DFT results

r2SCAN run on Ba2Ca3Mg2 (Cmmm), (001) surface, ending in CaMg2 over Ba2Ca2 finished: work function = 3.13 eV
r²SCAN+rVV10 run on CaMnC (P4/nmm, tetragonal) finished: energy of formation = -0.12 eV per atom
r2SCAN run on Zr8O3N (C2/m), (110) surface, ending in half a plane of O over 2 Zr finished: outer atoms move out from slab middle (O) = -0.28 Å
r²SCAN+U run on CoAs2O6 (P-31m), (10-11) surface, ending in half a plane of Co over O, from the bulk band edges finished: ionization potential = 8.32 eV
HSE06 run on Cu3VSeS3 (R3m, rhombohedral), (02-21) surface plane, outermost layer 3 Cu, subsurface S, from the bulk band edges finished: ionization potential = 6.66 eV
HSE06 run on BaSiN2 (Cmce, orthorhombic), (010) surface plane, outermost layer Ba, subsurface 2 N, from the bulk band edges (remark: The ionisation energy lies outside the usual range, so it may be wrong) finished: electron affinity = -2.07 eV
r2SCAN run on PrNi4B (P6/mmm, hexagonal), (10-11) surface plane, outermost layer half a layer of Pr, subsurface Ni finished: tensile surface stress averaged over directions = 1.9 N/m
r²SCAN+rVV10 with HSE06 band edges run on LaMg3Bi3 (R-3, rhombohedral), Ni(Mg) center finished: emission width at 300 K (electron capture at charge 0) = 0.23 eV
r2SCAN run on Ba2GaTaO6 (Fm-3m, cubic), (Ga_Ta + Ta_Ga) defect complex, charge: 0 finished: energy to exchange two nearby atoms = 0.90 eV
r2SCAN run on YMgCu4 (F-43m, cubic), single indium impurity atom (remark: it replaces Mg; with a chemical potential of -0.33 eV for the replaced atom) finished: heat of solution from its element = -0.75 eV
r2SCAN run on BaCu2Ge2O7 (Pnma, orthorhombic), (011) surface plane, outermost layer half a layer of O, subsurface half a layer of O and Ge finished: surface energy = 0.90 J/m²
r²SCAN+U run on orthorhombic perovskite scandium chromite, (001) surface plane, outermost layer 2 O, subsurface O, from the bulk band edges finished: ionization potential = 5.59 eV